Calculated properties

MoNa$_4$O$_5$ (P2$_1$/c, #14); r2SCAN meta-GGA; shear modulus 46 GPa; Young's modulus 111 GPa
Ag$_3$Ge$_5$As$_2$P$_4$ (I$\bar{4}$2m, #121); Meep, on r²SCAN with the gap of HSE06; wire-grid extinction ratio at 365 nm 63.4 dB; wire-grid transmittance at 365 nm 58 %